1. (CH3)2NNH2(ads) → CH3N(CH2)NH2(ads) + H(ads) on acetylacetonate-covered Rh(111) (1.9 ligands/nm²), 1.57 nm² cell, acac: acetylacetonate: r2SCAN+rVV10//rev-vdW-DF2 (remark: the same calculation in rev-vdW-DF2 missed its lab check on clean surfaces' barriers; the barrier may be too high, as the path starts above the reactants' lowest state; the slab's lower magnetic state isn't used) activation barrier from the adsorbed reactant 0.84 eV
2. theta-Al2O3, complex of substitutional N on the O site and substitutional Mg on the Al site (N_{O}–Mg_{Al}), ground-state configuration in each charge state: HSE06 (remark: the pair may not be bound; the supercell may bias an open shell's anisotropy; not checked against measurements) lowest principal value of the elastic dipole (positive if it expands the crystal) (charge -1, Fermi level at the valence band top) 6.5 eV, middle principal value of the elastic dipole (positive if it expands the crystal) (charge -1, Fermi level at the valence band top) 9.7 eV, highest principal value of the elastic dipole (positive if it expands the crystal) (charge -1, Fermi level at the valence band top) 13.3 eV
3. aminated (001) surface of monoclinic HfO2 with 3.8 bridging NH2 and 3.8 bridging OH groups per nm², surface Hf atom (bonded to 5 O and N, and to O of the adsorbate; 1.3 Å below the adsorbate-free surface's top heavy atom) beside reacted W(CO)6 (turned into C6H2NO6W (with NH2 from the slab, on Hf)), adsorbed at an areal density of 0.95/nm²: HSE06 ΔSCF on r2SCAN+rVV10 geometries (remark: its lab check passed, but had no case like this; the surface is metastable, as it has a lower form; its calibration, in a metal, may not carry over; other products may be lower; less sure for a transition metal in a compound) core-level Hf 4f7/2 binding energy (from the vacuum level of the adsorbate-free surface, calibrated to one measured line) 20.62 eV
4. W-O bond breaking by acid hydrolysis (H3O⁺, aqueous) in the WO2(OH)-OWO2OH cluster model of WO3, +1 explicit H2O, [etchant] = 1 M, hydrolytic route: B3LYP-D4/C-PCM (remark: this method missed its lab check; rough, as its top isn't a saddle; the metal has fewer neighbors than in many solids, so may react far more easily than its film; the metal may hold too few waters; with so few waters the barrier may be far off; ωB97M-V's barriers on metals are below measured ones; forms with a further bridge, which can be much lower, were left out) Gibbs energy rise at 25 °C (between the two points that set ωB97M-V's barrier) 34.1 kJ/mol
5. GaN, complex of substitutional Sn on the Ga site and substitutional Be on the Ga site (Sn_{Ga}–Be_{Ga}), charge 0, atom: Sn with 4 N at 2.03 to 2.08 Å, part of the defect: HSE06 ΔSCF on r2SCAN geometries (remark: such values missed their lab check, which had only other elements) core-level Sn 3d binding-energy shift (relative to Sn on Ga's site at charge +1) -0.50 eV
6. amorphous 4:1:1 indium-gallium-zinc oxide, In atom (bonded to 4 O; to 6 O without the defect; 2.55 Å from the defect) at an O vacancy with one H 4.1 Å away (charge -1; as H on metal; the missing O was bonded to 3 In and 1 Ga; the metals nearest to the vacant site are In at 1.6 Å, In at 1.7 Å, In at 2.5 Å, In at 3.3 Å and In at 3.4 Å): r²SCAN (remark: such values missed their lab check, which had only other elements; a learned potential made the glass; it may ionize in a larger cell; metals trap two of the electrons, and in HSE06 such forms are almost never as stable as charge +1) quadrupole coupling C_Q of ¹¹⁵In 224 MHz, field-gradient asymmetry η 0.69
7. amorphous 3:1:1 indium-gallium-zinc oxide, In atom (bonded to 6 O; 3.44 Å from the defect) at an O vacancy holding one H (charge +1; as H on metal; the missing O was bonded to 1 In and 2 Ga; nearest metals Ga at 1.9 Å, Ga at 2.2 Å, In at 2.8 Å, In at 3.4 Å and In at 3.5 Å): r²SCAN (remark: such values missed their lab check, which had only other elements; a learned potential made the glass) quadrupole coupling C_Q of ¹¹⁵In -296 MHz, field-gradient asymmetry η 0.32
8. Cu(100) with adsorbed XeF2 and no other surface species or termination layer, coverage 0.99 per nm², reacted: split into Xe (on Cu) and 2 × F (on Cu), 2 Xe-F bonds opened: r2SCAN+rVV10 net Bader charge on the adsorbate's original atoms -1.39 e, work function change on adsorption 0.14 eV
9. non-defective O atom near the GeO2/Ge(001) interface, 0.6 Å into the amorphous GeO2 from interface 1, total charge +1, reaction: H in a bond of the channel → H on the interface's O: HISS (remark: one path at one site in one model; an end point may not be fully relaxed; more than one step, with one saddle converged; the path dips below its start; the reactants have a lower arrangement; not checked against measurements) forward barrier 0.94 eV
10. Mn diffusion within the Σ5 symmetric tilt grain boundary with (310) boundary plane and [001] tilt axis in fcc Ir: r²SCAN (remark: this method missed its lab check) segregation energy from its most stable site in bulk Ir (negative if bound) -0.23 eV
11. OH-terminated SiO2(101) (α-cristobalite, single silanols, 4.9 OH nm⁻²), etch step (*NH)Si(CH3)3 + HF(g) + H2O(g) → *NH2 + H2O(g) + SiF(CH3)3(g) (HF breaking the last Si-N back bond, with H2O as the proton's relay), computational cell spanning 1.63 nm² in the surface plane: r2SCAN+rVV10 highest occupied level of the slab (before the step, relative to vacuum) -6.78 eV, lowest unoccupied level of the slab (before the step, relative to vacuum) -1.37 eV, highest occupied level of the slab (after the step, with any gaseous product gone, relative to vacuum) -6.79 eV, lowest unoccupied level of the slab (after the step, with any gaseous product gone, relative to vacuum) -1.22 eV
12. bare tetragonal SrTiO3(001), TiO2-ended, ordered monolayer of the phosphonic acid C12H27O3P (R-PO(OH)2 → RPO3H* + H*, R = dodecyl, H* on a surface anion): r2SCAN+rVV10 on rev-vdW-DF2 geometries (remark: not checked against measurements; a small difference, which magnifies errors; at one density or more, a proton has passed between the heads, so the equation gives their average form) reaction energy per added molecule (on going from 3.30 to 4.95 per nm², negative if favourable) -2.3 eV